[r2SCAN+rVV10] Ba6AgTe2I3 (space group C2/m): N_4d(E_F) of Ag in states/(eV·Ag atom) = 0.036, N_5d(E_F) of Ba in states/(eV·Ba atom) = 0.53, N_5s(E_F) of Te in states/(eV·Te atom) = 0.002, N_5p(E_F) of Te in states/(eV·Te atom) = 0.038, N_5p(E_F) of I in states/(eV·I atom) = 0.020
[r²SCAN] Sc2TiZnO (space group P4/mmm): electric field gradient V_zz at O = 0.56 ×10²¹ V/m², asymmetry parameter of the electric field gradient at O = 0.00, magnitude of the O quadrupole coupling constant = 0.346 MHz, position of the highest-frequency peak in the oxygen NQR spectrum = 0.104 MHz
[r²SCAN] SrLaRhO4 (space group I4mm): plasma frequency = 0.53 eV, Fermi-surface rms average of v_F = 1.91 ×10⁵ m/s, figure of merit ρ_0λ = 399 ×10⁻¹⁶ Ω m², smallest intraband plasma frequency = 0.10 eV, highest plasma frequency ω_p in any direction = 0.65 eV, ρλ along the most favorable axis = 276 ×10⁻¹⁶ Ω m²
[r2SCAN+U] Rb4Ni3F10 (space group I4/mmm): conduction-band density-of-states effective mass = 4.5 m0, N_c at 300 K = 2.4e+20 cm⁻³, splitting between the lowest CB and the next like-spin CB = 0.03 eV, effective hole mass = 29 m0, hole DOS mass m_dh = 19 m0, effective DOS N_v (T = 300 K) = 2.1e+21 cm⁻³
[r2SCAN+U] SrLa2Mn2O7 (space group I4/mmm): elastic modulus c11 = 257 GPa, elastic modulus c12 = 96.3 GPa, elastic modulus c13 = 121 GPa, elastic modulus c33 = 229 GPa, elastic modulus c44 = 82.4 GPa, elastic modulus c66 = 79.9 GPa
[r2SCAN shifted to the HSE06 gap] NaZnPOS3 (space group P1): direct absorption edge (α = 1 μm⁻¹) = 4.71 eV, calculated onset–gap separation (E_onset − E_gap) = 0.30 eV, direct absorption edge (α = 10 μm⁻¹) = 5.18 eV, optical absorption coefficient for vertical transitions at a wavelength of 589 nm = 0.00 per μm, ideal solar cell efficiency for a 0.5 μm thick absorber with direct absorption only = 0.0 %
[r2SCAN+rVV10] Y4Bi2Sb (space group I-42d): magnitude of m_s(Y) with SOC = 0.34 μB, total spin magnetic moment with spin-orbit coupling = 2.83 μB per formula unit
[r²SCAN] MnNi2 (space group C2/m): density of states at the Fermi level = 0.47 per eV per atom
[r2SCAN+rVV10] BaCd2SbAs (space group P3m1), 121Sb Mössbauer spectrum: Sb Mössbauer isomer shift with respect to InSb = 0.89 mm/s, eQV_zz(Sb) = -0.06 mm/s, electric field gradient V_zz at Sb = 0.139 ×10²¹ V/m², asymmetry parameter of the electric field gradient at Sb = 0.00
[r2SCAN shifted to the HSE06 gap] Ba2LaRuO6 (space group C2/m): calculated onset–gap separation (E_onset − E_gap) = 0.60 eV, direct absorption edge (α = 10 μm⁻¹) = 3.09 eV, optical absorption coefficient for vertical transitions at a wavelength of 589 nm = 0.00 per μm, ideal solar cell efficiency for a 0.5 μm thick absorber with direct absorption only = 4.4 %
[r2SCAN+rVV10] frolovite (calcium metaborate tetrahydrate): electron effective mass m_e* at 14° to [1−1−1] = 0.51 m0, electron effective mass m_e* at 5° to [11−1] = 0.55 m0, electron effective mass m_e* at 16° to [101] = 0.57 m0
[r2SCAN+rVV10] Rb2Cu3NpF12 (space group C2): electron effective mass = 6.30 m0